Computed values

formula & case & functional & remark & shortest H-Al distance (adsorbate H, surface Al) [Å] & shortest H-Ti distance (adsorbate H, surface Ti) [Å] \\
\hline
atomic hydrogen adsorbed on the Al-terminated (110) surface of Al3Ti with 10.0 preadsorbed chlorine atoms per nm² & lateral cell area: 1.4 nm² & rev-vdW-DF2 & the surface itself rearranges; an adsorbed state may be short-lived; the layer has a lower arrangement that the search missed; may include a further rebuilding of the surface & 1.82 & 1.83 \\